Computed values

compound & system & method & remark & result \\
\hline
amorphous In-Ga-Zn oxide (In:Ga:Zn = 2:3:1) & O atom (of a hydroxyl; neighbours Ga at 1.85 Å (which has 4 O), Zn at 2.11 Å (5 O); H at 0.980 Å; 0.98 Å from the defect) at interstitial H (charge -1; as a hydroxyl; nearest metals Ga at 2.3 Å, Zn at 2.5 Å, Zn at 2.8 Å, Ga at 2.9 Å and In at 2.9 Å) & HSE06 on r2SCAN geometries & such values missed their lab check; a learned potential made the glass; it may ionize in a larger cell; metals trap two of the electrons, and in HSE06 such forms are almost never as stable as charge +1; the sign means little, as η is near 1 & ¹⁷O quadrupolar coupling constant C_Q -6.07 MHz; EFG asymmetry parameter η 0.97 \\
amorphous In-Ga mixed oxide with a molar In-to-Ga ratio of 1:5 & O atom (bonded to 2 In and 1 Ga; 3.96 Å from the defect) at interstitial H (charge -1; as H on metal; nearest metals Ga at 1.5 Å, Ga at 2.7 Å, Ga at 2.8 Å, Ga at 2.9 Å and Ga at 3.1 Å) & LAK on r2SCAN geometries & such values missed their lab check; a learned potential made the glass; usually not the lowest form at this charge & ¹⁷O quadrupolar coupling constant C_Q -3.63 MHz \\
amorphous In-Zn mixed oxide with a molar In-to-Zn ratio of 5:1 & O atom (bonded to 3 In and 1 Zn; 2.79 Å from the defect) at an O vacancy holding two H (charge 0; as two H on metals; the missing O was bonded to 3 In; nearest metals In at 2.0 Å, In at 2.1 Å, In at 2.2 Å, In at 3.3 Å and Zn at 3.3 Å) & LAK on r2SCAN geometries & such values missed their lab check; a learned potential made the glass & ¹⁷O quadrupolar coupling constant C_Q 2.72 MHz \\
amorphous multicomponent oxide with In, Ga and Zn cations in a mole ratio of 1:4:1 & O atom (bonded to 1 In and 2 Ga at 1.84 to 2.08 Å) (the higher in coupling of 2 such), quenched sample no. 6, free of defects & LAK on r2SCAN geometries & such values missed their lab check; a learned potential made the glass & ¹⁷O quadrupolar coupling constant C_Q 6.10 MHz \\
amorphous Ga-Zn mixed oxide with a molar Ga-to-Zn ratio of 2:1 & O atom (bonded to 3 Ga; 3.65 Å from the defect) at interstitial H (charge -1; as H on metal; nearest metals Ga at 1.7 Å, Zn at 1.8 Å, Ga at 2.2 Å, Zn at 3.0 Å and Ga at 3.1 Å) & LAK on r2SCAN geometries & such values missed their lab check; a learned potential made the glass; usually not the lowest form at this charge; the sign means little, as η is near 1 & ¹⁷O quadrupolar coupling constant C_Q -3.79 MHz \\
amorphous multicomponent oxide with In, Ga and Zn cations in a mole ratio of 3:2:1 & O atom (bonded to 2 In and 1 Ga; 2.80 Å from the defect) at an O vacancy (charge 0; the missing O was bonded to 3 In; nearest metals In at 1.7 Å, In at 2.0 Å, In at 2.3 Å, Ga at 3.0 Å and Ga at 3.5 Å) & HSE06 on r2SCAN geometries & such values missed their lab check; a learned potential made the glass & ¹⁷O quadrupolar coupling constant C_Q 5.12 MHz \\
low-density a-InGaZnO$_{4}$ (ρ = 4.75 g/cm³) & O atom (bonded to 2 In and 1 Ga; 3.24 Å from the defect) at an O vacancy (charge 0; the missing O was bonded to 2 In and 1 Ga; nearest metals Ga at 1.4 Å, In at 2.0 Å, In at 2.0 Å, Ga at 3.1 Å and Zn at 3.1 Å) & DFT (r2SCAN) & such values missed their lab check; a learned potential made the glass & ¹⁷O quadrupolar coupling constant C_Q 5.22 MHz; EFG asymmetry parameter η 0.39 \\
amorphous Ga$_{2}$O$_{3}$ (a-Ga$_{2}$O$_{3}$) & O atom (bonded to 2 Ga; 3.36 Å from the defect) at an O vacancy (charge +2; the missing O was bonded to 3 Ga; nearest metals Ga at 2.3 Å, Ga at 2.3 Å, Ga at 2.5 Å, Ga at 3.1 Å and Ga at 3.1 Å) & LAK on r2SCAN geometries & such values missed their lab check; a learned potential made the glass & ¹⁷O quadrupolar coupling constant C_Q 5.60 MHz \\
amorphous Ga-Zn mixed oxide with a molar Ga-to-Zn ratio of 5:1 & O atom (bonded to 3 Ga; 4.00 Å from the defect) at interstitial H (charge -1; as a hydroxyl; nearest metals Ga at 2.3 Å, Ga at 2.4 Å, Ga at 2.6 Å, Zn at 2.7 Å and Ga at 3.1 Å) & LAK on r2SCAN geometries & such values missed their lab check; a learned potential made the glass; metals trap two of the electrons & ¹⁷O quadrupolar coupling constant C_Q 5.09 MHz \\
amorphous In-Ga mixed oxide with a molar In-to-Ga ratio of 1:1 & O atom (bonded to 4 In; to 3 In without the defect; 3.02 Å from the defect) at an O vacancy with one H 3.2 Å away (charge -1; as H on metal; the missing O was bonded to 3 In and 1 Ga; the metals nearest to the vacant site are Ga at 1.7 Å, In at 1.8 Å, In at 2.5 Å, Ga at 3.6 Å and Ga at 3.7 Å) & HSE06 on r2SCAN geometries & such values missed their lab check; a learned potential made the glass; metals trap two of the electrons, and in HSE06 such forms are almost never as stable as charge +1 & ¹⁷O quadrupolar coupling constant C_Q -3.46 MHz \\
amorphous Ga-Zn mixed oxide with a molar Ga-to-Zn ratio of 1:1 & O atom (bonded to 2 Ga and 2 Zn; 2.88 Å from the defect) at interstitial H (charge -1; as a hydroxyl; nearest metals Zn at 2.5 Å, Zn at 2.6 Å, Zn at 3.0 Å, Ga at 3.0 Å and Zn at 3.2 Å) & LAK on r2SCAN geometries & such values missed their lab check; a learned potential made the glass; metals trap two of the electrons & ¹⁷O quadrupolar coupling constant C_Q -3.70 MHz \\
amorphous Ga-Zn mixed oxide with a molar Ga-to-Zn ratio of 1:5 & O atom (bonded to 1 Ga and 2 Zn; to 1 Ga and 3 Zn without the defect; 2.78 Å from the defect) at interstitial H (charge -1; as H on metal; nearest metals Zn at 1.6 Å, Ga at 1.7 Å, Ga at 3.1 Å, Zn at 3.2 Å and Zn at 3.4 Å) & DFT (r2SCAN) & such values missed their lab check; a learned potential made the glass; usually not the lowest form at this charge & ¹⁷O quadrupolar coupling constant C_Q 4.28 MHz; EFG asymmetry parameter η 0.60 \\